Compound & Case & Theory & Remark & Result \\
\hline
Al2O3/Al0.25Ga0.75N(0001) & N atom (bonded to 2 Al at 1.93 to 2.10 Å and 2 Ga at 1.93 to 1.96 Å; 3.2 Å from the defect's centre; 0.8 Å into the Al0.25Ga0.75N from the interface at the N face (000-1) of Al0.25Ga0.75N) at an N dangling bond (backed by three Al) (charge -1; 1.3 Å into the Al0.25Ga0.75N from the interface at the N face (000-1) of Al0.25Ga0.75N) in a stack & PBEsol ΔSCF on HSE06 geometries & atoms' shifts narrowly missed their lab check; one small model of the interface; the glass has partly ordered & core-level N 1s binding-energy shift (relative to the mean line inside the Al0.25Ga0.75N without the defect) -0.67 eV; initial-state part of the N 1s shift (relative to the mean line inside the Al0.25Ga0.75N without the defect) -0.72 eV; final-state (screening) part of the N 1s shift (relative to the mean line inside the Al0.25Ga0.75N without the defect) 0.05 eV \\
pristine (-111) facet of m-HfO2 & N atom (in C4H13N2Si; bonded to 2 C and Si, and to Hf of the surface; one of 2 alike) of the adsorbed product of the step SiH(NMe2)3 → SiH(NMe2)2* + NMe2*, surface coverage 0.76 nm⁻² & PBEsol ΔSCF on r²SCAN+rVV10 geometries & not checked against measurements; the product may have lower forms & core-level N 1s binding-energy shift (relative to N bonded to 2 C and Si in gaseous SiH(NMe2)3) 1.14 eV \\
GaN (gallium mononitride) & defect pair of substitutional tin on the gallium site and substitutional calcium on the gallium site (Sn(Ga)–Ca(Ga)), charge 0, atom: N with 2 Ga at 1.91 Å, 1 Sn at 2.00 Å and 1 Ca at 2.26 Å, 2.0 Å from the defect & PBEsol ΔSCF on r²SCAN geometries & such values missed their lab check & core-level N 1s binding-energy shift (relative to the perfect crystal) -0.36 eV \\
hydroxylated anatase TiO2(001), with 4.7 terminal OH per nm² & N atom (bonded to 2 H and C, and to Ti of the surface) of intact adsorbed BuNH2, coverage 0.78 per nm² & r²SCAN ΔSCF on r²SCAN+rVV10 geometries & not checked against measurements; the real surface's full reconstruction is left out; at best metastable, as a reacted form is lower & core-level N 1s binding-energy shift (relative to N bonded to 2 H and C in gaseous BuNH2) 0.56 eV; initial-state part of the N 1s shift (relative to N bonded to 2 H and C in gaseous BuNH2) 2.43 eV; final-state (screening) part of the N 1s shift (relative to N bonded to 2 H and C in gaseous BuNH2) -1.87 eV \\
amorphous InGaZnO4 with 6.9 OH per nm² & N atom (in C12H29N3Ta; bonded to 2 C and Ta) of the adsorbed product of the step O-H* + Ta(NtBu)(NEt2)3 → O-Ta(NtBu)(NEt2)2* + HNEt2, coverage 0.86 per nm² & PBEsol ΔSCF on r²SCAN+rVV10 geometries & not checked against measurements; one small patch, and a learned potential made the glass; the surface is metastable, as it has a lower form; the product may have lower forms & core-level N 1s binding-energy shift (relative to N bonded to 2 C and Ta in gaseous Ta(NtBu)(NEt2)3) -0.60 eV \\
AlN (aluminium nitride) & defect pair of substitutional zirconium on the aluminum site and substitutional beryllium on the aluminum site (Zr(Al)–Be(Al)), charge 0, atom: N with 1 Be at 1.84 Å, 2 Al at 1.87 Å and 1 Zr at 2.01 Å, 1.8 Å from the defect & HSE06 ΔSCF on r²SCAN geometries & such values missed their lab check & core-level N 1s binding-energy shift (relative to the perfect crystal) -0.39 eV \\
Si(001)–Si2N2O interface & N atom (bonded to 3 Si at 1.69 to 1.75 Å; 2.9 Å from the defect's centre; 3.6 Å into the amorphous Si2N2O from the interface) at an N vacancy (charge +1; 4.6 Å into the amorphous Si2N2O from the interface) in a stack & PBEsol ΔSCF on HSE06 geometries & atoms' shifts narrowly missed their lab check; one small model of the interface & core-level N 1s binding-energy shift (relative to the mean line inside the amorphous Si2N2O without the defect) 0.61 eV; initial-state part of the N 1s shift (relative to the mean line inside the amorphous Si2N2O without the defect) 0.72 eV; final-state (screening) part of the N 1s shift (relative to the mean line inside the amorphous Si2N2O without the defect) -0.11 eV \\
TiN(001)/a-HfO2/TiN(001) MIM structure & N atom (bonded to 6 Ti at 2.05 to 2.20 Å; bonded to the added Ti; in the electrode's outer plane) at Ti on Hf's site (2.1 Å into the amorphous HfO2 from the electrode's outer plane) in a stack & r²SCAN ΔSCF & atoms' shifts narrowly missed their lab check; one small model of the interface; the stack has a lower, rebuilt form & core-level N 1s binding-energy shift (relative to the same atom without the defect) 0.12 eV \\
TiN(111)/Hf0.5Zr0.5O2 (orthorhombic)/TiN(111) + 5.6 O/nm² & N atom (bonded to 1 Si at 1.86 Å and 5 Ti at 2.10 to 2.45 Å; bonded to the added Si; 0.9 Å into the electrode from the electrode's outer plane that the polarization points towards) at Si on Ti's site (in the electrode's outer plane that the polarization points towards) in a stack & LAK ΔSCF on r²SCAN geometries & atoms' shifts narrowly missed their lab check; one small model of the interface; the oxide has a head-to-head domain wall & core-level N 1s binding-energy shift (relative to the same atom without the defect) -0.10 eV \\
uncovered (110) face of molybdenum & N atom (bonded to 2 C and Ta, and to Mo of the surface; one of 3 alike) of intact adsorbed Ta(NMe2)5, surface coverage 0.89 nm⁻² & r²SCAN ΔSCF on r²SCAN+rVV10 geometries & not checked against measurements; partly dissociated, with a bond stretched by over 18%; at best metastable, as a reacted form is lower & core-level N 1s binding-energy shift (relative to N bonded to 2 C and Ta in gaseous Ta(NMe2)5, a mean over 5 such atoms, after adding the adsorbate-free surface's work function) 0.30 eV; initial-state part of the N 1s shift (relative to N bonded to 2 C and Ta in gaseous Ta(NMe2)5, a mean over 5 such atoms, after adding the adsorbate-free surface's work function) 2.40 eV; final-state (screening) part of the N 1s shift (relative to N bonded to 2 C and Ta in gaseous Ta(NMe2)5, a mean over 5 such atoms, after adding the adsorbate-free surface's work function) -2.10 eV \\
GaN capped with Si3N4 on its polar surfaces & N atom (bonded to 3 Si at 1.74 to 1.87 Å; 3.5 Å from the defect's centre; 3.7 Å into the amorphous Si3N4 from the interface at the Ga face (0001) of GaN) at an N vacancy (charge -1; 5.3 Å into the amorphous Si3N4 from the interface at the N face (000-1) of GaN) in a stack & r²SCAN ΔSCF on HSE06 geometries & atoms' shifts narrowly missed their lab check; one small model of the interface & core-level N 1s binding-energy shift (relative to the same atom without the defect) -0.35 eV \\
Al0.25Ga0.75N capped with Si3N4 on its polar surfaces & N atom (bonded to 3 Si at 1.66 to 1.85 Å; 1.7 Å from the defect's centre; 3.6 Å into the amorphous Si3N4 from the interface at the N face (000-1) of Al0.25Ga0.75N) at a Si dangling bond (backed by three N) (charge +1; 4.9 Å into the amorphous Si3N4 from the interface at the N face (000-1) of Al0.25Ga0.75N) in a stack & r²SCAN ΔSCF on HSE06 geometries & atoms' shifts narrowly missed their lab check; one small model of the interface & core-level N 1s binding-energy shift (relative to the same atom without the defect) 1.14 eV \\
W(110) surface with a 1/2 ML (2×1) oxygen overlayer in threefold sites & N atom (in C6H18HfN3; bonded to 2 C and Hf, and to W of the surface) of the adsorbed product of the step Hf(NMe2)4 → Hf(NMe2)3* + NMe2*, surface coverage 0.88 nm⁻² & PBEsol ΔSCF on r²SCAN+rVV10 geometries & not checked against measurements; the product may have lower forms & core-level N 1s binding-energy shift (relative to N bonded to 2 C and Hf in gaseous Hf(NMe2)4, after adding the adsorbate-free surface's work function) 0.52 eV \\
hydroxylated m-ZrO2(-111) slab with 4.5 bridge-bonded OH per nm² of surface & N atom (bonded to H and 2 C; donating an H bond to O) of intact adsorbed pyrrole, surface coverage 0.75 nm⁻² & PBEsol ΔSCF on r²SCAN+rVV10 geometries & not checked against measurements & core-level N 1s binding-energy shift (relative to N bonded to H and 2 C in gaseous pyrrole) -1.44 eV \\
SiO2 film on Si3N4 & N atom (bonded to 3 Si at 1.69 to 1.80 Å; 2.8 Å from the defect's centre; 1.5 Å into the amorphous Si3N4 from the interface) at an N dangling bond (backed by two Si) with Se in place of the N (charge 0; 4.2 Å into the amorphous Si3N4 from the interface) in a stack & HSE06 ΔSCF & atoms' shifts narrowly missed their lab check; one small model of the interface & core-level N 1s binding-energy shift (relative to the same atom without the defect) -0.26 eV \\
dehydrated amorphous SiO2 with strained, exposed Si sites and 1.4 free OH/nm² & N atom (bonded to 2 C and Ta, and to Si of the surface; one of 2 alike) of intact adsorbed Ta(NMe2)5, surface coverage 0.69 nm⁻² & HSE06 ΔSCF on r²SCAN+rVV10 geometries & not checked against measurements; one small patch, and a learned potential made the glass; the surface is metastable, as it has a lower form; at best metastable, as a reacted form is lower & core-level N 1s binding-energy shift (relative to N bonded to 2 C and Ta in gaseous Ta(NMe2)5, a mean over 5 such atoms) 1.62 eV \\
Al0.25Ga0.75N/GaN(0001) with the Al0.25Ga0.75N coherently strained to the substrate & N atom (bonded to 4 Ga at 1.95 to 2.00 Å; 3.1 Å from the defect's centre; 6.2 Å into the GaN from the interface at the N face (000-1) of GaN) at an N vacancy (charge 0; spin moment 1 μB; 6.2 Å into the GaN from the interface at the N face (000-1) of GaN) in a stack & r²SCAN ΔSCF on HSE06 geometries & atoms' shifts narrowly missed their lab check; one small model of the interface; the alloy is an ordered stand-in; the mean of any spin-split line & core-level N 1s binding-energy shift (relative to the mean line inside the GaN without the defect) 0.00 eV \\
cubic yttrium sesquioxide & defect pair of substitutional nitrogen on the oxygen site and substitutional hafnium on the yttrium site (N(O)–Hf(Y)), charge 0, on the Y site with 6 O at 2.25 to 2.33 Å, atom: N with 1 Hf at 2.03 Å and 3 Y at 2.27 to 2.35 Å, part of the defect & r²SCAN ΔSCF & such values missed their lab check & core-level N 1s binding-energy shift (relative to N on O's site at charge -1) 0.75 eV; initial-state part of the N 1s shift (relative to N on O's site at charge -1) 0.70 eV; final-state (screening) part of the N 1s shift (relative to N on O's site at charge -1) 0.05 eV \\
uncovered (111) face of aluminum & N atom (bonded to 2 C and Si, and to Al of the surface) of intact adsorbed SiH3(NMe2), surface coverage 0.91 nm⁻² & RPBE ΔSCF on r²SCAN+rVV10 geometries & not checked against measurements & core-level N 1s binding-energy shift (relative to N bonded to 2 C and Si in gaseous SiH3(NMe2), after adding the adsorbate-free surface's work function) -0.16 eV \\
Si(100)(2×1) with 0.5 ML OH and 0.5 ML H paired on each dimer, with OH confined to one side of the row & N atom (in a molecule with no bond to the surface; bonded to 2 C; accepting an H bond from O) of intact adsorbed imidazole, surface coverage 0.85 nm⁻² & HSE06 ΔSCF on r²SCAN+rVV10 geometries & not checked against measurements; the surface is metastable, as it has a lower form & core-level N 1s binding-energy shift (relative to N bonded to 2 C in gaseous imidazole) -0.14 eV \\
Al2SiO5 on GaN(0001) & N atom (bonded to 1 H at 1.01 Å and 3 Ga at 1.95 to 1.96 Å; bonded to the added H; 6.4 Å into the GaN from the interface at the N face (000-1) of GaN) at interstitial H (charge +1; 5.4 Å into the GaN from the interface at the N face (000-1) of GaN) in a stack & r²SCAN ΔSCF on HSE06 geometries & atoms' shifts narrowly missed their lab check; one small model of the interface & core-level N 1s binding-energy shift (relative to the mean line inside the GaN without the defect) 1.31 eV \\
hydroxylated bixbyite In2O3(111), with 3.4 bridging OH per nm² & N atom (in C8H25HfN4; bonded to 2 C and Hf; one of 2 alike) of reacted Hf(NMe2)4 (turned into C8H25HfN4 (with H from the slab, on In and O)), coverage 0.56 per nm² & r²SCAN ΔSCF on r²SCAN+rVV10 geometries & not checked against measurements; other products may be lower & core-level N 1s binding-energy shift (relative to N bonded to 2 C and Hf in gaseous Hf(NMe2)4) -1.27 eV; initial-state part of the N 1s shift (relative to N bonded to 2 C and Hf in gaseous Hf(NMe2)4) -0.36 eV; final-state (screening) part of the N 1s shift (relative to N bonded to 2 C and Hf in gaseous Hf(NMe2)4) -0.91 eV \\
rhombohedral lanthanum aluminium oxide & defect pair of substitutional nitrogen on the oxygen site and substitutional hafnium on the aluminum site (N(O)–Hf(Al)), charge 0, atom: N with 1 Al at 1.86 Å, 1 Hf at 1.98 Å and 4 La at 2.51 to 2.91 Å, part of the defect & r²SCAN ΔSCF & such values missed their lab check & core-level N 1s binding-energy shift (relative to N on O's site at charge -1) 0.44 eV; initial-state part of the N 1s shift (relative to N on O's site at charge -1) 0.49 eV; final-state (screening) part of the N 1s shift (relative to N on O's site at charge -1) -0.05 eV \\
uncovered (100) face of copper & N atom (in N2; bonded to N) of reacted N2O (split into N2 (on Cu) and O (on Cu)), surface coverage 0.99 nm⁻² & PBEsol ΔSCF on r²SCAN+rVV10 geometries & not checked against measurements; other products may be lower & core-level N 1s binding-energy shift (relative to N bonded to N and O in gaseous N2O, after adding the adsorbate-free surface's work function) -8.10 eV \\
bare TiN (100) substrate & N atom (in C4H10N; bonded to H and C, and to Ti of the surface) of the adsorbed product of the step SiH2(NHtBu)2 → SiH2(NHtBu)* + NHtBu*, surface coverage 0.86 nm⁻² & PBEsol ΔSCF on r²SCAN+rVV10 geometries & not checked against measurements; the program warned about the relaxation's electronic state; the product may have lower forms; the hole is probably overscreened in this small cell & core-level N 1s binding-energy shift (relative to N bonded to H, C and Si in gaseous SiH2(NHtBu)2, after adding the adsorbate-free surface's work function) -3.04 eV \\
CoSi2(111) without adsorbates, its outer trilayer consisting of one Co plane between two Si planes & N atom (bonded to 2 C and Zr, and to Si of the surface; one of 3 alike) of intact adsorbed ZrCp(NMe2)3, surface coverage 0.91 nm⁻² & RPBE ΔSCF on r²SCAN+rVV10 geometries & not checked against measurements; partly dissociated, with a bond stretched by over 18% & core-level N 1s binding-energy shift (relative to N bonded to 2 C and Zr in gaseous ZrCp(NMe2)3, a mean over 3 such atoms, after adding the adsorbate-free surface's work function) 1.20 eV \\
Ta2O5 (amorphous, 4.7 surface OH per nm²) & N atom (in C4H12HfN2; bonded to 2 C and Hf; one of 2 alike) of the adsorbed product of the step O-H* + O-Hf(NMe2)3* → (O)2Hf(NMe2)2* + HNMe2 (earlier: Hf(NMe2)4 binds at O-H and loses NMe2 as HNMe2), surface coverage 0.79 nm⁻² & HSE06 ΔSCF on r²SCAN+rVV10 geometries & not checked against measurements; one small patch, and a learned potential made the glass; the surface is metastable, as it has a lower form; the product may have lower forms & core-level N 1s binding-energy shift (relative to N bonded to 2 C and Hf in gaseous Hf(NMe2)4) -0.36 eV \\
Al2O3 (amorphous, 7.2 surface OH per nm²) & N atom (bonded to 2 C and Si, and to Al of the surface) of intact adsorbed SiH2(NEt2)2, surface coverage 0.45 nm⁻² & r²SCAN ΔSCF on r²SCAN+rVV10 geometries & not checked against measurements; one small patch, and a learned potential made the glass; the surface is metastable, as it has a lower form & core-level N 1s binding-energy shift (relative to N bonded to 2 C and Si in gaseous SiH2(NEt2)2) 0.90 eV; initial-state part of the N 1s shift (relative to N bonded to 2 C and Si in gaseous SiH2(NEt2)2) 1.87 eV; final-state (screening) part of the N 1s shift (relative to N bonded to 2 C and Si in gaseous SiH2(NEt2)2) -0.97 eV \\
Si(001)–Si3N4 interface & N atom (bonded to 3 Si at 1.66 to 1.83 Å; 3.4 Å from the defect's centre; 2.5 Å into the amorphous Si3N4 from the interface) at an N vacancy (charge +1; 3.2 Å into the amorphous Si3N4 from the interface) in a stack & PBEsol ΔSCF on HSE06 geometries & atoms' shifts narrowly missed their lab check; one small model of the interface; a final state kept from drawing electrons into an empty level & core-level N 1s binding-energy shift (relative to the mean line inside the amorphous Si3N4 without the defect) 0.62 eV; initial-state part of the N 1s shift (relative to the mean line inside the amorphous Si3N4 without the defect) 0.77 eV; final-state (screening) part of the N 1s shift (relative to the mean line inside the amorphous Si3N4 without the defect) -0.15 eV \\
gaseous ethylamine (EtNH2) & N atom (bonded to 2 H and C), free molecule & CCSD(T) with a fixed core hole on r²SCAN+rVV10 geometries & - & core-level N 1s binding-energy shift (relative to N bonded to 3 H in gaseous NH3) -0.61 eV \\
SiO2 on the polar faces of GaN & N atom (bonded to 4 Ga at 1.93 to 1.97 Å; 3.9 Å from the defect's centre; 1.4 Å into the GaN from the interface at the Ga face (0001) of GaN) at an O vacancy with added 2 F (charge 0; 0.9 Å into the amorphous SiO2 from the interface at the Ga face (0001) of GaN) in a stack & HSE06 ΔSCF & atoms' shifts narrowly missed their lab check; one small model of the interface & core-level N 1s binding-energy shift (relative to the mean line inside the GaN without the defect) -0.14 eV \\
bare Ge(100), with buckled dimers (p(2×2)) & N atom (in C4H12NSi; bonded to 2 C and Si) of the adsorbed product of the step SiH2(NEt2)2 → SiH2(NEt2)* + NEt2*, coverage 0.78 per nm² & PBEsol ΔSCF on r²SCAN+rVV10 geometries & not checked against measurements; the product may have lower forms & core-level N 1s binding-energy shift (relative to N bonded to 2 C and Si in gaseous SiH2(NEt2)2) -0.77 eV \\